First-principles data

Within LAK on r²SCAN geometries, a Zn atom (neighbours O at 1.94, 1.95, 1.95 and 2.22 Å; nearest metal In at 2.92 Å; 4.21 Å from the defect) at an O vacancy (charge +1; the missing O was bonded to 2 Ga and 2 Zn; nearest metals Ga at 1.6 Å, Zn at 1.9 Å, Zn at 2.4 Å, Ga at 2.4 Å and Zn at 3.5 Å) in non-crystalline InGaZnO4 (remark: not checked against measurements; a learned potential made the glass; the isotropic part lacks core polarization; this form is never the stable one in HSE06) is found to have a Fermi contact term a_iso for ⁶⁷Zn of 10.6 MHz, a ⁶⁷Zn hyperfine coupling Axx (smallest-magnitude principal value) of 9.8 MHz, a ⁶⁷Zn HFC tensor principal value of intermediate magnitude of 10.0 MHz and a zinc-67 principal hyperfine parameter A of largest magnitude of 12.0 MHz.